DFT results

When Ni at the In position (NiIn) in cubic In₂O₃ (In site with 6 O ligands, mean bond length 2.18 Å, net spin moment 0 μB when the charge is +1 and 1 μB when it is 0) is calculated with r2SCAN meta-GGA (remark: this method missed its lab check), the (+/0) charge transition level above the VBM is 0.95 eV and the (+/0) charge transition level below the CBM is 0.72 eV.
When Au at the Zr position (AuZr) in orthorhombic HfZrO₄ [Cmmm, #65] is calculated with HSE06 hybrid DFT (remark: spin-orbit coupling matters here, and is left out; less sure for a partly filled d or f shell; the host's gap may be too narrow), the (+/-) charge transition level above the VBM is 1.76 eV, the (+/-) charge transition level below the CBM is 3.55 eV, the (-/2-) charge transition level above the VBM is 2.81 eV, the (-/2-) charge transition level below the CBM is 2.51 eV, the (2-/3-) charge transition level above the VBM is 3.48 eV and the (2-/3-) charge transition level below the CBM is 1.84 eV.
We ran HSE06 hybrid DFT on Co at the Hf position (CoHf) in baddeleyite-type HfO₂ (spin magnetic moments of 2 and 3 μB in charge states +1 and 0, respectively, metastable in charge state 0) (remark: the same atoms are lower as another defect; the spin is unsure; a lower electronic state was found) and found that its (+/0) charge transition level above the VBM is 0.76 eV and its (+/0) charge transition level below the CBM is 4.96 eV.
We ran G₀W₀@r2SCAN + r2SCAN relaxation energies on N at the C position (NC) in monoclinic B₄C [Cm, #8] (2a site, CN = 4 (B), d_avg = 1.56 Å) (remark: the host's gap may be too narrow; not converged with the cell's size; not checked against measurements) and found that its (+/-) charge transition level above the VBM is 2.79 eV.
When La at the Al position (LaAl) in monoclinic YAl₃N₄ [Cm, #8] (chemically ordered alloy, 2a site, 4 N neighbors, mean bond length 1.96 Å) is calculated with DD-RSH-CAM (remark: less sure for a partly filled d or f shell; a charge may not be stable; the carriers may be the host's own), the (0/3-) charge transition level above the VBM is 4.12 eV and the (0/3-) charge transition level below the CBM is 0.15 eV.
We ran r2SCAN meta-GGA on Ge at an interstitial site (Geᵢ) in Si (most stable configuration of each charge state) and found that its (2+/0) charge transition level above the VBM is 0.40 eV, its rate of change with pressure of ET − EV for the (+2/0) level is -3 meV/GPa and its pressure coefficient of EC − ε(+2/0) is -14 meV/GPa.
We ran r2SCAN+rVV10 with HSE06 band edges on interstitial Co in ZnTe [F-43m] (remark: a lower state may be missing; spin-orbit coupling matters here, and is left out; less sure for a partly filled d or f shell) and found that its (+/0) charge transition level above the VBM is 1.79 eV and its (+/0) charge transition level below the CBM is 0.54 eV.
When N at an interstitial site (Nᵢ) in quartz (SiO₂) [P3₂21, #154] (total magnetic moment 0 μB for q = +1 and 1 μB for q = 0) is calculated with HISS (remark: this method missed its lab check), the (+/0) charge transition level above the VBM is 2.87 eV and the (+/0) charge transition level below the CBM is 6.10 eV.
We ran DD-RSH-CAM on Si at an interstitial site (Siᵢ) in cristobalite-like GeSe₂ [I4̄2d, #122] (remark: a lower state may be missing; a charge may not be stable; this method missed its lab check) and found that its (-/2-) charge transition level above the VBM is 1.89 eV, its (-/2-) charge transition level below the CBM is 0.98 eV, its (2-/4-) charge transition level above the VBM is 2.81 eV and its (2-/4-) charge transition level below the CBM is 0.06 eV.
When Ag on Pd's site in free-standing monolayer PdSe2 (pentagonal) is calculated with HSE06 hybrid DFT (remark: such values missed their lab check), the (+/0) charge transition level above the VBM is 0.33 eV, the (+/0) charge transition level below the CBM is 1.88 eV, the defect level ε(+1/0) with respect to the vacuum level is -5.64 eV, the (0/-) charge transition level above the VBM is 1.72 eV, the (0/-) charge transition level below the CBM is 0.50 eV and the defect level ε(0/-1) with respect to the vacuum level is -4.26 eV.
We ran HSE06 hybrid DFT on Ni at an interstitial site (Niᵢ) in rhombohedral MoS₂ (remark: a lower state may be missing; less sure for a partly filled d or f shell; this method missed its lab check) and found that its (+/0) charge transition level above the VBM is 0.52 eV and its (+/0) charge transition level below the CBM is 0.82 eV.
When interstitial oxygen in amorphous gallium zinc oxide (Ga:Zn = 5:1) (at a site where it rests at charge 0 as a peroxide ion, with O bonded to Ga at 1.84 Å, and O bonded to Ga at 1.87 Å, Ga at 1.93 Å) is calculated with r2SCAN meta-GGA (remark: a learned potential made the glass; not checked against measurements, and a related check on crystals missed; one site in one model), the (0/2-) charge transition level above the VBM is 0.74 eV.
We ran HSE06 + a hydrogenic model with r2SCAN's band mass on Mg at the In position (MgIn) in InAs (remark: spin-orbit coupling matters here, and is left out; this method missed its lab check) and found that its (0/-) charge transition level above the VBM is 0.02 eV and its (0/-) charge transition level below the CBM is 0.40 eV.
When the vacancy-As pair (VC–AsC) in cubic C [Fd3̄m, #227] (most stable configuration of each charge state) is calculated with HSE06 hybrid DFT, the (+/0) charge transition level above the VBM is 0.54 eV, the rate of change with pressure of ET − EV for the (+1/0) level is -2 meV/GPa and the pressure coefficient of EC − ε(+1/0) is 7 meV/GPa.
When N on O's site in amorphous In-Ga-Zn oxide (In:Ga:Zn = 2:2:1) (at an O site originally bonded to Ga at 1.86 Å, Ga at 1.92 Å, In at 2.17 Å) is calculated with r2SCAN meta-GGA (remark: a learned potential made the glass; not checked against measurements, and a related check on crystals missed; one site in one model), the (+/-) charge transition level above the VBM is 0.47 eV.
We ran dielectric-dependent range-separated hybrid r2SCAN on V in place of W in free-standing 2H-WS₂ (monolayer) (remark: depends on the cell's size; such values missed their lab check) and found that its (+/0) charge transition level above the VBM is 0.15 eV, its (+/0) charge transition level below the CBM is 2.77 eV and its defect level ε(+1/0) with respect to the vacuum level is -6.28 eV.
We ran r2SCAN meta-GGA on Ir at an interstitial site (Irᵢ) in α-Al₂O₃ [R3̄c, #167] (spin magnetic moments of 1 and 0 μB in charge states 0 and -1, respectively, metastable in charge state 0) (remark: one charge is never the lowest (negative U); this method missed its lab check) and found that its (0/-) charge transition level above the VBM is 4.30 eV and its (0/-) charge transition level below the CBM is 2.85 eV.
When the vacancy-vacancy pair (VO–VO) in rutile GeO₂ [P4₂/mnm, #136] (most stable configuration of each charge state) is calculated with r2SCAN meta-GGA (remark: not checked against measurements), the (2+/+) charge transition level above the VBM is 2.04 eV, the rate of change with pressure of ET − EV for the (+2/+1) level is 12 meV/GPa and the pressure coefficient of EC − ε(+2/+1) is 39 meV/GPa.
When Sn on Nb's site in ferroelectric LiNbO3 [R3c] is calculated with r2SCAN with HSE06 band edges + a polaron self-interaction correction (remark: the host's gap is unsure; the carriers probably lie mostly on the host's atoms; this method missed its lab check), the (3+/0) charge transition level above the VBM is 0.95 eV, the (3+/0) charge transition level below the CBM is 4.08 eV, the (0/-) charge transition level above the VBM is 1.22 eV and the (0/-) charge transition level below the CBM is 3.81 eV.
We ran PBEsol on r2SCAN geometries on an added Mo atom in a-Ga₂O₃ (cell average, taking the minimum-energy configuration from each cell) (remark: not checked against measurements; a learned potential made the glass) and found that its (5+/4+) charge transition level above the VBM is 0.64 eV.
We ran DD-RSH-CAM on Ir at the Al position (IrAl) in monoclinic InAl₇N₈ [Cm, #8] (atomically ordered alloy, substitution at the 4b Wyckoff site, 4 neighbouring N atoms, average site–N distance 1.90 Å) (remark: spin-orbit coupling matters here, and is left out; less sure for a partly filled d or f shell) and found that its (2+/+) charge transition level above the VBM is 1.70 eV, its (2+/+) charge transition level below the CBM is 3.52 eV, its (+/0) charge transition level above the VBM is 2.45 eV, its (+/0) charge transition level below the CBM is 2.78 eV, its (0/-) charge transition level above the VBM is 3.42 eV and its (0/-) charge transition level below the CBM is 1.81 eV.
When nitrogen substituting for oxygen in amorphous InGaZnO₄ generated with a cooling rate of 270 K/ps (oxygen site, nearest neighbors in the defect-free cell: Ga 1.84 Å, Zn 2.05 Å, In 2.14 Å, Zn 2.18 Å) is calculated with r2SCAN meta-GGA (remark: a learned potential made the glass; not checked against measurements, and a related check on crystals missed; one site in one model), the (+/-) charge transition level above the VBM is 0.17 eV.
We ran DD-RSH-CAM on Si at an interstitial site (Siᵢ) in CuAu-ordered GaAlAs₂ [P4̄m2, #115] (atomically ordered alloy) (remark: a charge may not be stable; a lower state may be missing; the guest may have taken a host atom's site; this method missed its lab check) and found that its (4+/2+) charge transition level above the VBM is 0.22 eV and its (4+/2+) charge transition level below the CBM is 1.81 eV.
We ran G₀W₀@r2SCAN + r2SCAN relaxation energies on Cu at an interstitial site (Cuᵢ) in B-Nb₂O₅ [C2/c, #15] (remark: a lower state may be missing; less sure for a partly filled d or f shell; an unsure finite-size correction; the carriers may be the host's own; a charge may not be stable; the host's gap is unsure; a doubtful quasiparticle; not converged with the cell's size; not checked against measurements) and found that its (5+/4+) charge transition level above the VBM is 0.07 eV.
We ran HSE06 hybrid DFT on Cr_Zr in free-standing monolayer 1T-ZrS₂ (remark: the defect holds the carrier little better than the perfect sheet does; such values missed their lab check) and found that its (2+/+) charge transition level above the VBM is -0.38 eV, its (2+/+) charge transition level below the CBM is 2.44 eV and its defect level ε(+2/+1) with respect to the vacuum level is -7.49 eV.
When Fe on Ti's site in anatase TiO2 [I41/amd] is calculated with HSE06 hybrid DFT (remark: not converged with the cell's size; less sure for a partly filled d or f shell; a charge may not be stable; the host's gap is unsure; this method missed its lab check), the (-/2-) charge transition level above the VBM is 3.61 eV and the (-/2-) charge transition level below the CBM is 0.07 eV.
When the N-N pair (NO–NO) in ZnO (most stable configuration of each charge state) is calculated with HSE06 hybrid DFT (remark: not checked against measurements), the (2+/-) charge transition level above the VBM is 1.85 eV, the rate of change with pressure of ET − EV for the (+2/-1) level is -28 meV/GPa and the pressure coefficient of EC − ε(+2/-1) is 44 meV/GPa.
We ran r2SCAN+rVV10 with HSE06 band edges on C at the Ga position (CGa) in GaSb (remark: an unsure finite-size correction; a lower state may be missing; spin-orbit coupling matters here, and is left out; this method missed its lab check) and found that its (0/-) charge transition level above the VBM is 0.70 eV and its (0/-) charge transition level below the CBM is 0.18 eV.
When a vacancy of As beside a vacancy of As in free-standing monolayer arsenene (buckled honeycomb) is calculated with r2SCAN+rVV10+SOC (remark: such values missed their lab check), the (-/2-) charge transition level above the VBM is 2.54 eV, the (-/2-) charge transition level below the CBM is -0.75 eV and the defect level ε(-1/-2) with respect to the vacuum level is -3.00 eV.
We ran G₀W₀@r2SCAN + r2SCAN relaxation energies on Cl at an interstitial site (Clᵢ) in ceria (CeO₂) (remark: a lower state may be missing; r2SCAN misplaces the host's 4f levels; an unsure finite-size correction; the host's gap may be too narrow; not converged with the cell's size; not checked against measurements) and found that its (5+/3+) charge transition level above the VBM is 0.33 eV.
We ran r2SCAN meta-GGA on interstitial O in amorphous In-Ga-Zn oxide (In:Ga:Zn = 2:1:1) (at a site where it rests at charge 0 as a peroxide ion, with O bonded to In at 2.19 Å, In at 2.19 Å, and O bonded to Zn at 1.94 Å, Zn at 2.04 Å) (remark: a learned potential made the glass; not checked against measurements, and a related check on crystals missed; one site in one model) and found that its (0/2-) charge transition level above the VBM is 0.45 eV.
We ran r2SCAN meta-GGA on the F-F pair (FO–FO) in MgO (most stable configuration of each charge state) (remark: the pair may not be bound; not checked against measurements) and found that its (2+/0) charge transition level above the VBM is 5.29 eV, its rate of change with pressure of ET − EV for the (+2/0) level is 32 meV/GPa and its pressure coefficient of EC − ε(+2/0) is 30 meV/GPa.